Relaxed structures from a DFT study of the Cd vacancy at the Te core of the 30° Shockley partial in CdTe (F-43m)

They can include metastable forms and reference structures, such as a clean host or a free molecule. Learned potentials proposed many of the starting structures, and made any amorphous part.

The defect in the dipole's cell (Cd287Te288, charge -2), relaxed in r2SCAN:
575
Lattice="24.8616 -22.7179 1.0841 23.4425 22.7179 -1.3517 0 0 18.5481" pbc="T T T"
Cd 33.179 11.877 -0.667
Te 30.521 10.887 -0.553
Te 17.119 14.609 -0.553
Te 19.794 7.037 -0.469
Te 27.886 7.089 -0.455
Cd 14.446 7.875 -0.477
Cd 30.535 8.063 -0.53
Te 22.475 10.837 -0.49
Cd 17.073 11.729 -0.543
Cd 25.141 11.793 -0.49
Te 25.173 14.637 -0.465
Cd 19.808 15.54 -0.474
Cd 27.85 15.612 -0.507
Cd 27.942 4.257 -0.356
Cd 22.441 7.979 -0.444
Te 19.878 18.4 -0.393
Te 27.9 18.443 -0.424
Cd 22.575 19.365 -0.375
Te 17.06 3.367 -0.213
Te 30.874 -0.51 -0.126
Cd 25.493 0.474 -0.131
Cd 33.481 0.515 -0.129
Cd 17.399 0.581 -0.045
Te 28.421 -4.264 0.071
Te 20.352 -4.243 0.133
Cd 31.098 -3.352 0.111
Cd 23.002 -3.291 0.066
Te 36.618 -4.214 0.204
Te 17.769 -8.036 0.342
Cd 36.603 -7.11 0.324
Cd 15.058 -3.207 0.387
Cd 12.422 -7.06 0.615
Cd 39.329 -3.395 0.605
Te 9.743 -8.032 0.73
Te 12.409 -4.275 0.689
Cd 7.145 -3.276 0.847
Te 39.588 -0.509 0.907
Te 47.584 -0.504 0.852
Cd 44.941 0.463 0.914
Te 7.232 -0.451 0.961
Cd 4.605 0.5 1.085
Te 4.865 3.333 1.32
Cd 7.606 4.245 1.331
Cd 39.952 4.376 1.322
Te 7.67 7.104 1.435
Te 39.931 7.177 1.405
Cd 10.424 7.936 1.543
Cd 37.23 0.756 1.564
Te 13.297 3.328 1.574
Te 37.251 3.511 1.636
Cd 34.536 8.134 1.626
Te 34.535 10.941 1.642
Cd 13.084 11.761 1.638
Te 15.753 6.775 1.73
Te 31.901 7.117 1.785
Cd 18.28 7.917 1.808
Te 18.438 10.806 1.769
Te 26.505 10.864 1.827
Cd 21.103 11.751 1.825
Cd 29.169 11.836 1.771
Te 21.153 14.613 1.843
Te 29.187 14.664 1.804
Cd 13.531 0.521 1.895
Te 21.236 3.32 1.942
Cd 31.93 4.297 1.869
Te 23.853 7.078 1.874
Cd 26.507 8.025 1.86
Cd 23.832 15.573 1.856
Te 23.896 18.419 1.938
Cd 26.585 19.399 1.903
Te 29.31 3.294 1.968
Cd 23.881 4.231 1.972
Te 26.867 -0.487 2.196
Te 34.868 -0.505 2.202
Cd 21.443 0.505 2.176
Cd 29.509 0.468 2.175
Te 18.823 -0.457 2.258
Cd 24.403 -18.446 2.437
Te 24.376 -4.252 2.387
Te 32.494 -4.27 2.444
Cd 18.997 -3.251 2.448
Cd 27.04 -3.319 2.377
Te 21.712 -19.425 2.511
Te 24.475 -15.609 2.524
Cd 27.17 -14.661 2.497
Te 27.18 -11.816 2.522
Cd 29.875 -10.893 2.538
Te 21.783 -8.026 2.542
Te 29.852 -8.039 2.496
Cd 24.452 -7.081 2.485
Cd 35.184 -3.379 2.488
Cd 19.179 -14.616 2.619
Te 35.253 -11.886 2.62
Cd 21.826 -10.849 2.566
Cd 32.544 -7.138 2.551
Te 16.38 -4.289 2.648
Te 19.149 -11.801 2.664
Te 37.944 -8.063 2.655
Cd 16.426 -7.085 2.671
Cd 13.775 -10.845 2.846
Cd 40.642 -7.174 2.846
Te 13.759 -8.043 2.912
Te 40.696 -4.296 2.922
Cd 43.412 -3.378 3.011
Cd 11.142 -3.236 3.025
Cd 8.418 -7.063 3.057
Te 8.455 -4.251 3.145
Te 43.589 -0.523 3.222
Cd 40.98 0.509 3.232
Te 11.21 -0.45 3.319
Cd 8.608 0.535 3.256
Te 3.263 -0.477 3.396
Cd 0.619 0.477 3.447
Te 41.183 3.314 3.624
Te 8.95 3.342 3.652
Cd 11.772 4.123 3.742
Cd 38.591 8.121 3.738
Te 11.721 7.026 3.893
Te 35.904 7.213 3.935
Cd 14.468 7.896 3.917
Te 17.172 3.282 4.024
Cd 35.853 4.419 3.968
Te 14.406 10.807 3.97
Cd 33.18 11.881 3.969
Te 19.795 7.041 4.12
Cd 30.536 8.064 4.106
Te 22.475 10.839 4.145
Te 30.522 10.889 4.084
Cd 17.083 11.737 4.073
Cd 25.142 11.795 4.145
Te 17.122 14.615 4.085
Cd 27.851 15.614 4.128
Te 33.286 3.32 4.195
Te 27.886 7.089 4.179
Cd 22.441 7.981 4.181
Te 25.174 14.638 4.171
Cd 19.812 15.543 4.161
Te 19.879 18.402 4.245
Te 27.903 18.446 4.21
Te 25.3 3.302 4.298
Cd 19.78 4.161 4.281
Cd 27.942 4.256 4.277
Cd 22.577 19.366 4.264
Te 14.922 -0.482 4.426
Te 22.854 -0.473 4.497
Te 30.872 -0.509 4.509
Cd 25.494 0.475 4.5
Cd 33.48 0.515 4.508
Cd 17.527 0.588 4.627
Cd 28.413 -18.446 4.729
Te 28.419 -4.263 4.706
Cd 23.009 -3.293 4.701
Cd 31.095 -3.35 4.746
Te 25.707 -19.406 4.752
Cd 20.429 -18.437 4.838
Te 28.495 -15.6 4.812
Cd 31.211 -14.686 4.837
Cd 23.158 -14.648 4.848
Cd 25.838 -10.872 4.839
Te 25.806 -8.033 4.806
Cd 28.486 -7.107 4.806
Te 20.361 -4.253 4.764
Te 36.618 -4.217 4.841
Te 20.473 -15.609 4.93
Te 23.155 -11.815 4.881
Te 31.218 -11.825 4.859
Cd 33.931 -10.939 4.934
Te 33.916 -8.057 4.877
Cd 20.432 -7.068 4.862
Cd 15.028 -3.22 4.947
Cd 17.807 -10.855 4.993
Te 17.774 -8.046 4.985
Cd 36.601 -7.113 4.958
Te 15.126 -11.789 5.153
Cd 12.427 -7.07 5.246
Cd 39.328 -3.397 5.241
Te 12.404 -4.275 5.336
Te 9.743 -8.027 5.367
Cd 7.15 -3.279 5.472
Te 39.588 -0.51 5.543
Te 47.582 -0.504 5.492
Te 7.249 -0.451 5.579
Cd 44.939 0.463 5.552
Cd 4.618 0.502 5.719
Cd 12.579 0.345 5.815
Te 4.882 3.334 5.957
Cd 7.628 4.245 5.978
Cd 39.952 4.376 5.959
Te 39.931 7.177 6.043
Te 7.667 7.103 6.082
Cd 37.23 0.755 6.201
Te 13.059 3.199 6.15
Cd 10.412 7.936 6.209
Te 37.251 3.511 6.273
Cd 15.838 4.024 6.345
Te 15.73 6.954 6.346
Cd 34.535 8.136 6.263
Te 34.536 10.942 6.278
Cd 13.075 11.763 6.269
Te 31.901 7.118 6.422
Cd 18.393 7.906 6.421
Te 18.43 10.795 6.401
Cd 29.17 11.833 6.407
Te 29.183 14.661 6.44
Cd 31.929 4.298 6.505
Te 23.856 7.08 6.505
Cd 26.515 8.027 6.495
Te 26.504 10.865 6.463
Cd 21.1 11.746 6.457
Te 21.151 14.608 6.48
Cd 23.831 15.57 6.493
Cd 26.59 19.398 6.539
Te 21.287 3.299 6.593
Te 29.309 3.295 6.604
Cd 23.932 4.24 6.615
Te 23.899 18.416 6.575
Te 26.866 -0.488 6.83
Te 34.868 -0.505 6.838
Cd 21.506 0.477 6.815
Cd 29.509 0.469 6.812
Te 18.883 -0.488 6.903
Te 24.378 -4.253 7.025
Cd 27.043 -3.32 7.015
Te 21.71 -19.424 7.148
Cd 24.4 -18.446 7.075
Cd 27.167 -14.659 7.13
Te 29.851 -8.037 7.13
Cd 24.452 -7.083 7.122
Te 32.493 -4.268 7.078
Cd 35.184 -3.38 7.124
Cd 18.991 -3.3 7.075
Te 24.473 -15.609 7.161
Te 27.178 -11.814 7.157
Cd 29.872 -10.891 7.17
Cd 21.827 -10.849 7.204
Te 21.782 -8.025 7.182
Cd 32.542 -7.135 7.18
Cd 19.18 -14.617 7.258
Te 35.248 -11.89 7.27
Te 19.151 -11.803 7.305
Te 37.942 -8.064 7.293
Cd 16.422 -7.064 7.295
Te 16.353 -4.269 7.256
Cd 13.775 -10.839 7.482
Cd 40.641 -7.174 7.482
Te 13.759 -8.036 7.551
Te 40.695 -4.296 7.559
Cd 43.411 -3.378 7.648
Cd 11.101 -3.202 7.646
Cd 8.413 -7.068 7.696
Te 8.436 -4.257 7.783
Te 43.587 -0.523 7.86
Cd 8.668 0.436 7.882
Cd 40.978 0.509 7.869
Te 3.271 -0.478 8.028
Te 11.256 -0.476 8.121
Cd 0.626 0.477 8.082
Te 8.943 3.287 8.298
Te 41.182 3.314 8.261
Cd 38.592 8.123 8.374
Cd 11.742 4.023 8.489
Te 11.714 6.947 8.545
Cd 35.853 4.421 8.604
Te 35.905 7.215 8.571
Cd 14.403 7.905 8.644
Te 14.4 10.801 8.604
Cd 33.18 11.878 8.607
Cd 30.536 8.064 8.744
Te 30.521 10.888 8.721
Cd 17.085 11.73 8.71
Te 17.119 14.608 8.72
Te 17.201 3.235 8.805
Te 33.286 3.321 8.831
Te 19.803 7.051 8.774
Te 27.886 7.089 8.817
Cd 22.47 7.984 8.818
Te 22.473 10.839 8.781
Cd 25.144 11.794 8.782
Te 25.175 14.638 8.808
Cd 19.81 15.54 8.797
Cd 27.852 15.613 8.766
Te 27.904 18.446 8.85
Te 25.311 3.299 8.948
Cd 19.849 4.193 8.878
Cd 27.954 4.257 8.92
Te 19.878 18.399 8.88
Cd 22.576 19.365 8.898
Te 14.877 -0.555 8.973
Te 30.873 -0.51 9.145
Cd 25.511 0.47 9.143
Cd 33.48 0.515 9.144
Te 22.87 -0.481 9.153
Cd 17.461 0.398 9.225
Te 28.42 -4.263 9.343
Cd 23.01 -3.305 9.34
Te 25.71 -19.406 9.387
Cd 28.417 -18.448 9.36
Te 28.489 -15.6 9.448
Te 25.808 -8.033 9.443
Cd 28.488 -7.108 9.443
Te 20.356 -4.252 9.408
Cd 31.098 -3.352 9.383
Cd 20.428 -18.437 9.475
Cd 31.197 -14.675 9.474
Cd 23.159 -14.648 9.485
Te 23.156 -11.815 9.519
Te 31.212 -11.816 9.495
Cd 25.839 -10.872 9.477
Te 33.912 -8.042 9.513
Cd 20.43 -7.069 9.505
Te 36.617 -4.216 9.479
Te 20.474 -15.61 9.568
Cd 33.919 -10.916 9.568
Cd 17.805 -10.845 9.628
Te 17.767 -8.034 9.615
Cd 36.602 -7.111 9.596
Cd 15.056 -3.239 9.626
Te 15.126 -11.787 9.788
Cd 12.422 -7.06 9.887
Cd 39.328 -3.396 9.879
Te 9.743 -8.03 10.003
Te 12.402 -4.27 9.958
Cd 7.149 -3.272 10.118
Te 47.583 -0.505 10.125
Te 39.588 -0.51 10.181
Te 7.249 -0.444 10.225
Cd 44.94 0.463 10.188
Cd 4.616 0.5 10.357
Te 4.878 3.334 10.593
Cd 7.616 4.25 10.601
Cd 39.952 4.377 10.596
Te 7.66 7.107 10.71
Te 39.931 7.178 10.679
Cd 37.229 0.756 10.838
Cd 10.393 7.962 10.828
Te 13.122 3.186 10.889
Te 37.25 3.511 10.91
Cd 34.536 8.135 10.9
Te 34.536 10.942 10.916
Cd 13.079 11.761 10.916
Te 15.756 7.03 11.013
Te 18.437 10.821 11.045
Cd 29.169 11.835 11.045
Cd 15.794 4.155 11.085
Cd 31.934 4.298 11.144
Te 23.854 7.079 11.15
Te 31.901 7.117 11.059
Cd 18.436 7.948 11.094
Cd 26.515 8.026 11.134
Te 26.503 10.865 11.101
Cd 21.114 11.758 11.099
Te 21.152 14.616 11.117
Te 29.185 14.663 11.078
Cd 23.834 15.573 11.13
Te 21.266 3.302 11.227
Te 29.314 3.294 11.246
Te 23.897 18.419 11.211
Cd 26.586 19.4 11.176
Cd 13.588 0.322 11.259
Cd 23.921 4.237 11.252
Te 18.871 -0.481 11.549
Te 26.874 -0.49 11.474
Te 34.867 -0.504 11.475
Cd 21.503 0.477 11.457
Cd 29.517 0.468 11.451
Cd 24.401 -18.446 11.71
Te 24.38 -4.255 11.664
Te 32.493 -4.268 11.717
Cd 19.009 -3.295 11.735
Cd 27.045 -3.323 11.653
Te 21.712 -19.425 11.785
Te 24.473 -15.609 11.798
Cd 27.167 -14.659 11.77
Te 27.177 -11.814 11.796
Cd 29.87 -10.889 11.812
Cd 21.826 -10.85 11.842
Te 21.783 -8.026 11.821
Te 29.85 -8.036 11.769
Cd 24.454 -7.086 11.76
Cd 32.542 -7.136 11.825
Cd 35.183 -3.378 11.761
Cd 19.178 -14.614 11.893
Te 35.246 -11.875 11.895
Te 19.148 -11.799 11.938
Te 37.944 -8.067 11.929
Cd 16.427 -7.085 11.945
Te 16.374 -4.284 11.914
Cd 13.775 -10.843 12.12
Cd 40.642 -7.176 12.12
Te 13.759 -8.039 12.186
Te 40.696 -4.298 12.195
Cd 8.417 -7.068 12.331
Cd 43.412 -3.379 12.285
Cd 11.136 -3.257 12.306
Te 8.448 -4.254 12.419
Te 43.588 -0.524 12.496
Cd 8.6 0.538 12.531
Cd 40.98 0.509 12.505
Te 11.203 -0.467 12.638
Te 3.266 -0.476 12.664
Cd 0.621 0.477 12.718
Te 8.96 3.347 12.928
Te 41.182 3.314 12.897
Cd 38.592 8.123 13.012
Cd 11.753 4.168 13.165
Cd 35.855 4.42 13.243
Te 11.705 7.043 13.174
Te 35.905 7.214 13.209
Cd 33.18 11.879 13.244
Te 14.405 10.812 13.251
Te 19.804 7.064 13.437
Cd 14.42 7.916 13.36
Cd 30.536 8.063 13.38
Te 22.474 10.844 13.423
Te 30.522 10.888 13.358
Cd 17.088 11.737 13.368
Cd 25.145 11.796 13.422
Te 17.121 14.613 13.359
Te 25.173 14.639 13.446
Cd 19.812 15.542 13.439
Cd 27.851 15.613 13.404
Te 17.197 3.291 13.466
Te 33.288 3.321 13.471
Cd 19.864 4.209 13.54
Te 27.886 7.089 13.454
Cd 22.471 7.991 13.469
Te 19.878 18.401 13.519
Te 27.901 18.445 13.484
Cd 22.576 19.365 13.537
Te 25.302 3.301 13.585
Cd 27.946 4.257 13.555
Te 14.914 -0.503 13.764
Te 22.868 -0.478 13.79
Te 30.875 -0.508 13.786
Cd 25.51 0.473 13.78
Cd 33.482 0.515 13.783
Cd 17.532 0.49 13.882
Te 25.708 -19.406 14.022
Cd 28.413 -18.445 13.997
Te 28.421 -4.263 13.982
Cd 23.016 -3.302 13.979
Cd 31.097 -3.35 14.021
Cd 20.428 -18.436 14.111
Te 28.493 -15.599 14.085
Cd 31.205 -14.679 14.12
Cd 23.157 -14.648 14.122
Te 31.215 -11.819 14.133
Cd 25.838 -10.871 14.115
Te 25.807 -8.033 14.083
Cd 20.433 -7.067 14.144
Cd 28.487 -7.108 14.083
Te 20.363 -4.249 14.06
Te 36.618 -4.217 14.114
Te 20.473 -15.609 14.203
Te 23.155 -11.815 14.157
Cd 33.925 -10.934 14.219
Te 33.915 -8.054 14.151
Cd 36.601 -7.113 14.234
Cd 15.035 -3.267 14.241
Cd 17.807 -10.852 14.267
Te 17.774 -8.041 14.26
Te 15.126 -11.787 14.426
Cd 12.427 -7.078 14.525
Cd 39.328 -3.397 14.515
Te 9.742 -8.028 14.642
Te 12.4 -4.28 14.619
Cd 7.147 -3.281 14.75
Te 39.589 -0.511 14.817
Te 47.582 -0.504 14.763
Cd 44.939 0.463 14.825
Te 7.246 -0.451 14.85
Cd 4.615 0.502 14.991
Cd 12.556 0.366 15.144
Te 4.876 3.334 15.226
Cd 39.953 4.377 15.233
Cd 7.616 4.252 15.253
Te 39.932 7.177 15.316
Te 7.671 7.107 15.353
Cd 37.231 0.756 15.475
Te 13.056 3.198 15.484
Te 37.252 3.511 15.548
Cd 10.418 7.934 15.543
Cd 34.536 8.136 15.537
Te 34.537 10.943 15.553
Cd 13.076 11.764 15.567
Te 15.725 6.943 15.679
Te 31.901 7.118 15.696
Te 18.427 10.796 15.688
Te 26.504 10.863 15.738
Cd 21.098 11.745 15.744
Cd 29.169 11.832 15.682
Te 29.181 14.659 15.715
Cd 31.93 4.298 15.78
Te 23.856 7.081 15.792
Cd 18.381 7.908 15.77
Cd 26.514 8.025 15.773
Te 21.15 14.607 15.756
Cd 23.83 15.57 15.769
Te 23.897 18.416 15.849
Cd 26.588 19.398 15.814
Te 21.26 3.307 15.876
Te 29.309 3.295 15.881
Cd 15.841 4 15.888
Cd 23.91 4.239 15.894
Te 26.868 -0.488 16.113
Te 34.87 -0.505 16.113
Cd 21.491 0.482 16.091
Cd 29.511 0.469 16.09
Te 18.858 -0.448 16.209
Cd 24.4 -18.446 16.347
Te 24.38 -4.252 16.306
Cd 27.045 -3.32 16.291
Te 21.71 -19.425 16.421
Te 24.473 -15.609 16.434
Cd 27.167 -14.659 16.406
Te 27.179 -11.815 16.432
Te 29.852 -8.037 16.406
Cd 24.454 -7.082 16.4
Te 32.494 -4.268 16.353
Cd 35.185 -3.379 16.398
Cd 18.981 -3.262 16.362
Cd 19.18 -14.616 16.532
Te 35.25 -11.89 16.544
Cd 29.872 -10.891 16.45
Cd 21.827 -10.848 16.48
Te 21.784 -8.025 16.46
Cd 32.543 -7.135 16.458
Te 19.151 -11.802 16.578
Te 37.943 -8.063 16.567
Cd 16.427 -7.059 16.574
Te 16.357 -4.265 16.554
Cd 13.776 -10.839 16.757
Te 13.763 -8.036 16.828
Cd 40.641 -7.174 16.761
Te 40.695 -4.296 16.833
Cd 43.411 -3.378 16.923
Cd 11.101 -3.206 16.938
Cd 8.411 -7.07 16.972
Te 8.433 -4.26 17.058
Te 43.588 -0.523 17.133
Cd 40.979 0.509 17.142
Cd 8.642 0.438 17.17
Te 3.268 -0.478 17.299
Te 11.227 -0.482 17.426
Cd 0.624 0.476 17.355
Te 41.183 3.314 17.535
Te 8.911 3.281 17.566
Cd 38.592 8.122 17.648
Te 11.735 6.914 17.818
Te 35.905 7.214 17.845
Cd 11.718 3.925 17.905
Cd 35.854 4.42 17.879
Te 14.4 10.788 17.881
Te 33.286 3.32 18.106
Cd 19.705 4.147 18.138
Te 14.873 -0.55 18.247
Te 25.3 3.302 18.221
Te 22.851 -0.469 18.432
Cd 28.413 -18.447 18.633
Te 25.707 -19.406 18.659
Cd 20.429 -18.438 18.749
Te 28.491 -15.6 18.721
Te 25.809 -8.034 18.719
Cd 28.489 -7.108 18.72
Te 20.475 -15.611 18.841
Cd 31.202 -14.681 18.754
Cd 23.16 -14.649 18.76
Te 23.157 -11.817 18.793
Te 31.217 -11.819 18.77
Cd 25.84 -10.872 18.753
Te 33.914 -8.044 18.787
Cd 20.427 -7.058 18.778
Cd 33.926 -10.921 18.851
Cd 17.806 -10.846 18.902
Te 15.126 -11.788 19.062
